{"formula": "a-In–Ga–Zn–O with cation ratio In:Ga:Zn = 2:3:1", "case": "O atom (bonded to 2 In and 2 Ga; 3.83 Å from the defect) at interstitial H (charge +1; as a hydroxyl; nearest metals Ga at 2.4 Å, Ga at 2.6 Å, In at 2.7 Å, Ga at 2.8 Å and Ga at 3.0 Å)", "xc": "DFT (r2SCAN)", "remark": "such values missed their lab check; a learned potential made the glass", "¹⁷O C_Q [MHz]": 2.80, "asymmetry parameter η of the electric field gradient tensor": 0.83}
{"formula": "sapphire (aluminum(III) oxide)", "case": "Zr_Al-La_Al, charge +2, spin 1/2, about C1 symmetry", "xc": "DD-PBE0 on HSE06 geometries", "spin population summed over all Al atoms [electrons]": -0.02, "spin population summed over all La atoms [electrons]": 0.03, "spin population summed over all O atoms [electrons]": 0.99, "spin population summed over all Zr atoms [electrons]": 0.00}
{"formula": "rock-salt AlN co-doped with 8.33 at.% Mg and 4.17 at.% V (cation basis)", "case": "stress-free, one quasi-random Al42Mg4V2N48 cell", "xc": "HSE06 on r²SCAN+rVV10 geometries", "remark": "this method missed its lab check", "theoretical band gap (counting any defect levels) [eV]": 1.51}
{"formula": "pristine tantalum (110) substrate", "case": "C atom (in CO; bonded to O, and to 3 Ta of the surface) of the adsorbed product of the step W(CO)5* → W(CO)4* + CO* (earlier: W(CO)6 dissociates at its bond to CO), coverage 0.81 per nm²", "xc": "r²SCAN on r²SCAN+rVV10 geometries", "remark": "the product may have lower forms", "atoms-in-molecules (AIM) charge on C in the ground state [e]": -0.37, "Bader charge on C in the core-hole state, including the charge of the hole [e]": -0.77, "screening electrons gained by the adsorbate with the core hole (Bader count, which overstates charge transfer)": 1.01}
{"formula": "N dangling bond (backed by two Si) with added OH near the interface of nitrided SiO2 on Si(001)", "case": "2.0 Å into the amorphous SiO2 from interface 2", "xc": "HISS", "remark": "one site in one model; shallow levels aren't counted; a lower structure may be missing", "stable charge q for EV ≤ EF ≤ EC of Si [e]": 0.00}
{"formula": "amorphous SiO2 with 4.1 F per nm²", "case": "etch step (*O)2SiF2 + CHF3(g) → (*O)SiF3 + *OCHF2 (CHF3 breaking the Si-O back bond; once the site has reacted with 1 HF), at the Si that starts bonded to F at 1.56, F at 1.57, O at 1.60 and O at 1.60 Å, whose 1.60 Å bond breaks, 1.45 nm² cell", "xc": "r²SCAN+rVV10", "remark": "one patch of a glass that a learned potential made; one site of one small amorphous model; the surface is metastable, as it has a lower form", "ΔZPE‡ (relative to the adsorbed state) [eV]": -0.06, "zero-point energy correction to the TS energy with respect to the isolated reactants [eV]": -0.03, "ZPE(adsorbed reactant state) − ZPE(separated reactants) [eV]": 0.03, "change in zero-point energy from the separated reactants to the product [eV]": 0.03}
{"formula": "(Ge, Ti):ZrO2, antipolar orthorhombic Pbca, Ge/(all cations) = 3.12%, Ti/(all cations) = 3.12%", "case": "stress-free, one quasi-random Zr30GeTiO64 cell", "xc": "HSE06 on r²SCAN+rVV10 geometries", "remark": "not checked against measurements", "energy relative to the polar orthorhombic Pca2_1 phase [meV per formula unit]": 12.9}
{"formula": "free-standing Hf0.5Zr0.5O2 slab (parent phase: polar orthorhombic Pca21, orientation: (001), cation layers: 6)", "case": "polar axis c, Hf and Zr in alternate planes, 1×2 cell, with 2 × (OH⁻ added on the positive face and H⁺ added on the negative face), doped with 2 Sc for Hf and 1 O vacancy per 53 Å² cell, dopants in the outermost cation layer at the polarization's negative face", "xc": "r²SCAN+rVV10", "remark": "not checked against measurements; sensitive to the arrangement of H", "dopant-induced shift in the vacuum-level step ΔE_vac (P+ surface minus P− surface) [eV]": 0.07}
{"formula": "boron monoarsenide", "sg": "F-43m, cubic", "case": "in compression along [111], other stresses relaxed", "xc": "DFT (r2SCAN)", "transverse strain ε_[1-10] under an applied compressive strain of 23.1% [%]": 5.7, "transverse strain ε_[1-10] under an applied compressive strain of 23.6% [%]": 6.1, "transverse strain ε_[1-10] under an applied compressive strain of 24% [%]": 6.5, "transverse strain ε_[1-10] under an applied compressive strain of 24.5% [%]": 6.9, "transverse strain ε_[1-10] under an applied compressive strain of 25% [%]": 7.4, "transverse strain ε_[1-10] under an applied compressive strain of 26% [%]": 9.0}
{"formula": "the gas-phase dissociative ionization e⁻ + YH(NEtMe)2 → YH(NEtMe) + NEtMe⁺ (rearranged) + 2 e⁻", "xc": "B2GP-PLYP-D3(BJ)//ωB97X-D3(BJ)", "remark": "not checked against measurements", "thermochemical reaction threshold ΔE(0 K) [eV]": 8.90}
{"formula": "the reaction CH3CH2OH* → CH2CH2OH* + H* on Mo(110) precovered with 1.7 PhEt per nm²", "case": "1.75 nm² cell, PhEt: ethylbenzene", "xc": "RPBE//rev-vdW-DF2", "remark": "the search may have missed a lower arrangement of the layer; the clean surface's cell may differ in width", "transition-state energy relative to that on the clean surface, both referenced to the gas phase [eV]": 0.40}
{"formula": "amorphous GaZnO_x (Ga/Zn = 1/1)", "case": "Ga atom (bonded to 5 O; 2.76 Å from the defect) at interstitial H (charge +1; as a hydroxyl; nearest metals Ga at 2.3 Å, Zn at 2.4 Å, Zn at 2.5 Å, Ga at 2.7 Å and Ga at 2.8 Å)", "xc": "HSE06 on r²SCAN geometries", "remark": "such values missed their lab check; a learned potential made the glass", "C_Q(⁷¹Ga) [MHz]": -20.8}
{"formula": "B4 zinc monoxide", "case": "v_Zn-S_O, in its lowest form at each charge", "xc": "hybrid DFT (HSE06)", "remark": "not checked against measurements", "V_rel (q = 0) [Å3]": 4.8, "formation energy sensitivity to equibiaxial tensile strain in the (001) plane for the defect with charge 0, ∂E_form/∂ε [meV/%]": -81, "minimum ∂E_form/∂ε over orientations, uniaxial tension along [100] with lateral relaxation, charge state 0 [meV/%]": -39, "strain sensitivity of the defect formation energy under [100] uniaxial tensile stress, signed maximum over orientations (q = 0) [meV/%]": -15}
{"formula": "solid Os(cod)(C7H7F) (C7H7F has SMILES Cc1ccc(F)cc1)", "case": "molecular crystal, space group P21/c, 4 formula units per primitive cell, hypothetical packing copied from the Ru analogue, an ordered model of a disordered crystal", "xc": "rev-vdW-DF2", "ρ [g/cm3]": 2.238, "lattice parameter along the unique axis [Å]": 8.345, "wavenumber of the softest optical mode at Γ [1/cm]": 26}
{"formula": "substitutional Nb on an Hf site near the amorphous HfO2/amorphous SiO2 interface", "case": "0.2 Å into the amorphous HfO2 from interface 2, at a site bonded to 7 O", "xc": "HISS", "remark": "one site in one model; includes a wider rearrangement of the stack; not converged with the cell's size; the same calculation in HSE06 missed its lab check", "effective electron correlation energy, U_eff, of the defect in charge state -2 [eV]": -0.51, "effective electron correlation energy, U_eff, of the defect in charge state -3 [eV]": 1.53}
{"formula": "amorphous InZnO_x (In/Zn = 1/3)", "case": "O atom (bonded to 1 In and 2 Zn; 2.95 Å from the defect) at an O vacancy holding one H (charge +1; as H on metal; the missing O was bonded to 1 In and 3 Zn; nearest metals Zn at 2.0 Å, Zn at 2.1 Å, In at 2.4 Å, Zn at 2.8 Å and Zn at 3.4 Å)", "xc": "DFT (r2SCAN)", "remark": "such values missed their lab check; a learned potential made the glass; the sign means little, as η is near 1", "¹⁷O C_Q [MHz]": -3.70, "asymmetry parameter η of the electric field gradient tensor": 0.99}